[HSE] cubic In₂O₃, magnesium-on-indium substitution (Mg_{In}), charge 0, spin 1/2, on the In site with 6 O at a mean 2.19 Å, about C2 symmetry, nucleus: In with 6 O at 2.12 to 2.23 Å, 2.23 Å from the atom with the most spin, mean of 2 alike (remark: a lower, rearranged state exists; the isotropic part lacks core polarization): principal ¹¹⁵In hyperfine value (smallest in size) = -58.1 MHz, principal ¹¹⁵In hyperfine value (middle in size) = -58.7 MHz, principal ¹¹⁵In hyperfine value (largest in size) = -63.1 MHz
[HSE] indium gallium zinc oxide InGaZnO₄ (P2/m, monoclinic), aluminum–fluorine complex (Al_{Ga}–Fᵢ), Ga and Zn ordered in rows, charge +2, spin 3/2, about C1 symmetry, nucleus: In with 6 O at 2.13 to 2.27 Å, 3.31 Å from the atom with the most spin (remark: the isotropic part lacks core polarization): principal ¹¹⁵In hyperfine value (smallest in size) = -5.82 MHz, principal ¹¹⁵In hyperfine value (middle in size) = -5.94 MHz, principal ¹¹⁵In hyperfine value (largest in size) = -6.20 MHz